First-principles data

With PBEsol+SOC, we obtain for MnSc₂TeO₈ in Cmmm, orthorhombic (magnetic moments reversed on every other (001) plane) a magnetization M of 0.00 μB/atom.

With r2SCAN, we obtain for diniobium carbide (Nb₂C) in P3̄m1, trigonal (remark: without LO-TO splitting) a top zone-centre optical mode of 615 cm⁻¹.

Calculations on Al₃InBP₅ in R3m, rhombohedral with PBEsol (remark: doubtful: the gap is so narrow that the bands may be inverted) yield a directional harmonic mean hole mass ⟨1/mh*⟩⁻¹ of 0.332 mₑ.

Calculations on Mg₆Te₅Se in C2/m, monoclinic (-3.6% [010] uniaxial strain) with WC (remark: doubtful: the gap is so narrow that the bands may be inverted) yield a me* of 0.21 mₑ.

With PBEsol, we obtain for ZnPtTaLi in F4̄3m, cubic a frequency of the lowest Γ-point optical mode (negative values denote imaginary frequencies) of 162.0 cm⁻¹ and a birefringence Δn (ne − no) of 0.000.

With PBEsol, we obtain for ZnRu₂Mo in Fm3̄m, cubic a density of states within about 0.2 eV of the Fermi energy of 0.258 states/eV per atom, a Fermi-surface average of vF of 4.765 10⁵ m/s, a G_VRH of 101.4 GPa, a VRH Young's modulus of 270.2 GPa, a stiffness matrix element C11 of 375.7 GPa and a stiffness matrix element C12 of 216.8 GPa.

With HSEsol, we obtain for Al₂CuIr in Cmme, orthorhombic a density of states within about 0.2 eV of the Fermi energy of 0.048 states/eV per atom.

With SCAN, we obtain for calcium peroxide (CaO₂) in Fm3̄m, cubic (remark: doubtful: it includes the strain energy of another functional's geometry) a formation energy from the elements of -1.40 eV per atom. Experimentally, CaO2 (C11, I4/mmm) has a formation enthalpy of -2.255 eV/atom (298.15 K).

With SCAN+rVV10, we obtain for AlFeRuTi in F4̄3m, cubic a volume per atom of 13.0 Å³/atom.

With r2SCAN, we obtain for Bi₂HgO₄ in C2/m, monoclinic a formation energy from the elements of -0.99 eV per atom.

With SG4, we obtain for ZnY2Pd3 in P4/mmm (-2% biaxial strain in the (001) plane) (remark: doubtful: the k-mesh, or the interpolation on it, may be too coarse) a density of states within about 0.2 eV of the Fermi energy of 0.539 states/eV per atom, a strain energy Es of 4.645 meV/atom and a mean in-plane stress σ∥ (positive = tensile) of -1.224 GPa.

With LDA, we obtain for TiSn3SSe7 in P3m1 (at 1 GPa) a volume per atom of 22.6 Å³/atom.

Calculations on AlZn₂Y in P6₃/mmc, hexagonal (lattice fixed to that of YPd₂Al) with PBEsol yield a bulk modulus of 82 GPa.

Calculations on GaCdAgTe₃ in P1, triclinic (Cm ordering, 71% unlike pairs) with HSE06 yield an a-axis length of 4.458 Å, a cell parameter along the b axis of 6.480 Å, a unit-cell edge length c of 7.793 Å, a D_calc of 5.748 g/cm^3 and a mean nearest-neighbour distance of 2.682 Å.

Calculations on Cu₆Ni in Fmmm, orthorhombic with r2SCAN yield a density of states within about 0.2 eV of the Fermi energy of 0.405 states/eV per atom.

Calculations on Mo₂Ba₂PO₅ in P4/mmm, tetragonal with HSE12s yield a density of states within about 0.2 eV of the Fermi energy of 0.203 states/eV per atom.

With SevenNet-l3i5 (machine-learned potential), we obtain for In₄AgCo₂Ti₄ in P2/m, monoclinic a volume per atom of 18.0 Å³/atom.

With LDA+SOC, we obtain for neptunium diantimonide (NpSb₂) in P4/nmm, tetragonal (remark: not the ground state) a density of states within about 0.2 eV of the Fermi energy of 1.725 states/eV per atom, a maximum site-projected spin moment of 2.684 Bohr magnetons and a largest orbital moment magnitude on any atom of 3.361 Bohr magnetons. As measured, NpSb2 (LaSb2 type, Cmce) has an ordered moment of 1.9 μB (for Np).

With PBEsol, we obtain for cesium hexabromotungstate(IV) (Cs₂WBr₆) in Fm3̄m, cubic a bulk modulus of 12 GPa.

Calculations on LaMg₂Eu in Fm3̄m, cubic with SOGGA yield a density of states within about 0.2 eV of the Fermi energy of 1.627 states/eV per atom, a Fermi-surface average of vF of 2.010 10⁵ m/s, a spin polarization P close to the Fermi level of 37.55 % and a maximum site-projected spin moment of 6.595 Bohr magnetons.

Calculations on PbMoF6 in P312 (+3% uniaxial strain along [0001]) with LDA yield a magnetization M of 0.25 μB/atom.

Calculations on AgSc₃CdMg in I4/mmm, tetragonal (-1% (110) biaxial strain) with r2SCAN yield a volume per atom of 21.3 Å³/atom.

With PBEsol, we obtain for TiMoAlC in P-3m1 a density of states within about 0.2 eV of the Fermi energy of 0.303 states/eV per atom.

Calculations on zincblende SiGe in F4̄3m, cubic with PBEsol yield a me* of 0.27 mₑ.